DFT results

## gamma-NaAlO2
DFT (r2SCAN) results
conduction-band effective mass: 0.44 m_0

## monoclinic Na2ZnHfO4 [C2/m], substitutional lanthanum on the hafnium site (La_Hf), dopant: La, 25%
DFT-PBEsol results
unit-cell edge length a: 11.00 Å
b: 3.203 Å
c: 5.507 Å
doped-site bond distance d_avg, averaged over the 6 nearest neighbours: 2.347 Å
ΔV_atom/V_atom: 4.096 %